Computed values

[DD-RSH-CAM] α-As2Te3 (space group C2/m), C on Te's site, on the 4i site with 3 As neighbours at a mean 2.80 Å (remark: this charge state isn't settled): distance from the C atom to its nearest neighbour, As (charge -2) = 1.90 Å, displacement of the C atom from the lattice site (charge -2) = 0.90 Å
[r2SCAN+rVV10] GeAsSe (space group #52), interstitial C (C_i): distance from the C atom to its nearest neighbour, As (charge +1) = 1.99 Å, distance from the C atom to its nearest neighbour, Ge (charge 0) = 2.00 Å, distance from the C atom to its nearest neighbour, Ge (charge -1) = 2.01 Å, distance from the C atom to its nearest neighbour, Ge (charge -2) = 2.00 Å
[DFT-HSE06] In3AlAs4 (space group #215), C on the Al site (C_Al), alloy with an ordered atomic arrangement: distance from the C atom to its nearest neighbour, As (charge +1) = 2.09 Å, displacement of the C atom from the lattice site (charge +1) = 0.03 Å
[DD-RSH-CAM] cubic AlAs, C on the Al site (C_Al): distance from the C atom to its nearest neighbour, As (charge +1) = 2.12 Å, displacement of the C atom from the lattice site (charge +1) = 0.02 Å, distance from the C atom to its nearest neighbour, As (charge 0) = 2.14 Å, displacement of the C atom from the lattice site (charge 0) = 0.01 Å, distance from the C atom to its nearest neighbour, As (charge -1) = 2.18 Å, displacement of the C atom from the lattice site (charge -1) = 0.03 Å